Simulation summary

[ωB97X-D3(BJ)] gaseous B(GeH3)Cl2⁺, doublet, cation of: dichloro(germyl)borane: B-Ge internuclear distance = 2.392 Å, B–Cl distance (center to ligand) = 1.671 Å, ∠Cl–B–Cl = 140 deg, angle subtended at B by Cl and Ge = 110 deg